First-principles data

Task: estimate the ωB97M-V/SMD//B3LYP-D4 with no outer waters result for [Hf(C₆H₄O₂)(H₂O)₆]2+ in water (dodecahedral, singlet, ligand bound by 2 phenolic O; ligand, in any protonation state: catecholate).
Answer: lowest Wiberg bond order from Hf to the ligand's phenolic O 0.66, highest Wiberg bond order from Hf to the ligand's phenolic O 0.72, lowest Hf–OH2 Wiberg bond index 0.33 and largest Hf–O(water) Wiberg bond index 0.39